1. aqueous [Mn(HO2)2(H2O)4]⁺, octahedral, quintet, ligand bound by 2 O, protonated at O ×2; ligand, in any protonation state: peroxide: B3LYP-D4/C-PCM with no outer waters r(Mn–O_lig) 1.887 Å, shortest manganese–water bond length 2.057 Å, d<sub>max</sub>(Mn–OH2) 2.268 Å